First-principles data

compound  space group  method  incompressibility [GPa]
Sc<sub>3</sub>Rh<sub>2</sub>In<sub>3</sub>  P-62m  PET-OMAD-S (machine-learned potential)  98